| Formula | Symmetry | Theory | V/N [Å^3/atom] |
|---|---|---|---|
| NaTbIn2Cl6 | P21/c | r²SCAN+rVV10 | 27.9 |
| Fe2Ni8B | Immm | r²SCAN | 10.5 |
| Ca2MnO4 | Cmce | r²SCAN+U | 11.5 |
| Sr2Pd4Ga3Si | #115 | r²SCAN | 19.6 |